Computed values

Within HSE06 hybrid DFT, the N–Si complex (N_O–Si_In) in bixbyite indium oxide (charge +3, spin 1/2, on the In site with 6 O at a mean 2.19 Å, about C1 symmetry, nucleus: O with 1 Si at 1.82 Å and 3 In at 2.20 to 2.33 Å, 2.7 Å from the atom with the most spin) is found to have a ¹⁷O A_iso of -10.9 MHz, an axial component of the ¹⁷O hyperfine tensor, (A∥ − A_iso)/2 of -4.36 MHz, an e²qQ/h for ¹⁷O of -2.94 MHz, an EFG asymmetry (Vxx − Vyy)/Vzz of 0.74, a ∫(ρ↑ − ρ↓) dV over the atom's Voronoi cell of 0.025 electrons and an integrated s spin density inside the atomic PAW sphere of 0.001 electrons.
the reaction cyclo[CH(SiH)CHCHCHCH]* → cyclo[CH(Si)CHCHCHCH]* + H* on Ni/Si-terminated NiSi(010) (axes b < a < c) was studied in harmonic transition-state theory on RPBE//rev-vdW-DF2 (remark: a lower minimum than the products' lies just after the saddle), where its log10 of the reverse rate constant in s⁻¹ at 300 °C, per site at unit coverages equals 11.1.
Ag on a lattice site (Ag_Si) in Si (silicon) (charge -2, spin 1/2, about C1 symmetry, nucleus: Ag with 4 Si at 2.40 to 2.44 Å, part of the defect, 2.44 Å from the atom with the most spin) was studied in DD-PBE0 on HSE06 geometries, where its ∫(ρ↑ − ρ↓) dV over the atom's Voronoi cell equals 0.160 electrons.
Ta in an interstitial position (Ta_i) in tetragonal lead titanate was studied in r²SCAN with HSE06 band edges (remark: a lower state may be missing; spin-orbit coupling matters here, and is left out; less sure for a partly filled d or f shell; an unsure finite-size correction; the host's gap is unsure; the guest may have taken a host atom's site), where its (5+/4+) thermodynamic transition level above the valence band edge equals 1.91 eV and its (5+/4+) thermodynamic transition level below the conduction band edge equals 1.15 eV.
Within optB86b-vdW, monolayer H-MoSTe (S-Mo-Te from bottom to top) on monolayer WSe2 with AbA BaB stacking (sites labeled bottom to top, uppercase for anions and lowercase for cations, strained to the same lattice parameter) (remark: not checked against measurements) is found to have an E_VBM − E_vac (top side) of -3.852 eV and a conduction band minimum relative to the top vacuum level of -3.473 eV.
the gas-phase dissociation Te(SiMe3)Cl → Te(SiMe3) + Cl was studied in PBE0-D3(BJ)//ωB97X-D3(BJ) (remark: not checked against measurements), where its BDE(0 K) equals 2.63 eV.
Al(CH3CH(CH2)CH3)2(Me-amd) adsorbed on Al-terminated RuAl(100) (Me-amd: N,N'-dimethylacetamidinate) was studied in rev-vdW-DF2, where its change in zero-point energy upon adsorption equals 0.02 eV, its net QTAIM charge on the adsorbate equals -0.71 e, its adsorbate-induced work function change, one adsorbate per 1.61 nm² equals -0.58 eV and its highest adsorbate normal-mode frequency (harmonic approximation) equals 3053 cm^-1.
A Si atom (bonded to 2 O at 1.62 to 1.65 Å and 2 Si at 2.38 to 2.40 Å; 0.3 Å into the Si0.5Ge0.5 from the Si0.5Ge0.5/SiO2 interface at the channel's lower face) in a stack of Si0.5Ge0.5(001) channel strained to Si with HfO2/SiO2 as gate dielectric was studied in HSE06 ΔSCF (remark: atoms' shifts narrowly missed their lab check; one small model of the interface; the alloy is an ordered stand-in; the frozen core made Si's shifts 12% too large in test molecules), where its Si 2p binding energy shift relative to the average inside the Si0.5Ge0.5 layer equals 1.75 eV.
Within ωB97M-V//ωB97X-D3(BJ), the gas-phase dissociation AlBr3(NHMe2)⁻ → AlBr2(NHMe2)⁻ + Br (remark: not checked against measurements) is found to have a D(0 K) of 2.97 eV.
An O atom (bonded to 2 In, 1 Ga and 2 Zn; to 2 In, 1 Ga and 1 Zn without the defect; 3.22 Å from the defect) at interstitial H (charge -1; as H on metal; nearest metals Zn at 1.6 Å, Zn at 1.8 Å, In at 2.7 Å, Zn at 3.2 Å and Zn at 3.6 Å) in amorphous InGaZnO4 (cooled at 270 K/ps) was studied in LAK on r²SCAN geometries (remark: such values missed their lab check; a learned potential made the glass; the structure isn't a minimum in HSE06; usually not the lowest form at this charge), where its electric quadrupole coupling constant C_Q of the O-17 nucleus equals 2.61 MHz.
As at the Al position (As_Al) in AlN (aluminum nitride) (neutral charge state) was studied in r2SCAN meta-GGA, where its nearest-neighbor As–N distance (3 N atoms) equals 1.94 Å, its As–N stretching force constant for the 3 nearest N neighbors equals 8.6 eV/Å², its As–N distance (4th nearest N atom) equals 2.66 Å and its As–N stretching force constant for the 4th nearest N atom equals 0.7 eV/Å².
the reaction Mo(N(CH3)2)2* → Mo(CH3NCH2)(N(CH3)2)* + H* on Mo/N-terminated β-Mo2N(001) was studied in harmonic transition-state theory on optB88-vdW//rev-vdW-DF2 (remark: the same calculation in rev-vdW-DF2 missed its lab check on barriers; the barrier may be too low, as DFT didn't follow the whole path), where its base-10 logarithm of the forward reaction rate constant in s⁻¹ at 200 °C equals 6.8, its base-10 logarithm of the forward reaction rate constant in s⁻¹ at 300 °C equals 7.9, its base-10 logarithm of the forward reaction rate constant in s⁻¹ at 400 °C equals 8.7 and its log10 of the reverse rate constant in s⁻¹ at 300 °C, per site at unit coverages equals 4.9.
the gas-phase reaction BCpCl2 → BCl2 + Cp was studied in CCSD(T)//PBE0-D3(BJ) (remark: not checked against measurements), where its bond dissociation energy at 298 K (as an enthalpy) equals 359.2 kJ mol⁻¹.
antipolar orthorhombic (Pbca) ZrO2 with Sr on 3.12% of the cation sites and compensating vacancies on 1.56% of the O sites (clamped to the polar phase's (001) plane at +2% biaxial strain, in its own lowest orientation, one quasi-random Zr31SrO63 cell) was studied in r²SCAN+rVV10 (remark: not checked against measurements), where its shortest lattice parameter of the pseudocubic cell equals 4.968 Å, its bpc (apc ≤ bpc ≤ cpc) equals 5.167 Å and its longest edge of the pseudocubic cell equals 5.387 Å.
Within harmonic transition-state theory on RPBE//rev-vdW-DF2, scission of surface-bound CNH into surface-bound NH and a carbon adatom on the Co/Si termination of CoSi(100) (remark: the surface itself rearranges) is found to have a log10 of the reverse rate constant in s⁻¹ at 300 °C, per site at unit coverages of 5.6.
Within LDA on r²SCAN+rVV10 geometries, a vacuum-separated HfO2 (010) slab containing 7 cation planes and constructed from the non-centrosymmetric orthorhombic structure (space group Pca2_1) (polar axis ∥ c, adsorbate-free) (remark: not checked against measurements) is found to have a surface energy γ (mean of both faces) of 2.3 J/m², a relative energy with the bulk monoclinic (P21/c) phase set to zero of 580.6 meV per cation, a ΔE_bulk of the parent phase relative to the m-phase (P21/c) of 48.6 meV per cation and an absolute value of the vacuum-level discontinuity across the film of 0.18 eV.